| compound | space group | method | αe | stabilisation energy of the electron polaron [meV] | effective mass of the electron polaron [m0] | hole Fröhlich coupling constant | stabilisation energy of the hole polaron [meV] | polaronic hole mass [m0] |
|---|---|---|---|---|---|---|---|---|
| BiSr₂Ba₂SbO | I4mm, no. 107 | r2SCAN+rVV10 and r2SCAN | 1.05 | 21 | 0.24 | 1.34 | 27 | 0.41 |